r²SCAN with a full core hole run on low-density amorphous InGaZnO4 (5.24 g/cm³), O atom (neighbours Ga at 1.82 Å (which has 4 O), Ga at 1.85 Å (4 O), In at 2.29 Å (5 O)), quenched structure 3, no defects, broadening of 1 eV, energy axis shifted so the ZnO peak matches experiment (remark: not checked against measurements; a learned potential made the glass) finished: peak cross-section of the O K-edge absorption (1st of 2 peaks) = 0.88 Mb, peak cross-section of the O K-edge absorption (2nd of 2 peaks) = 1.01 Mb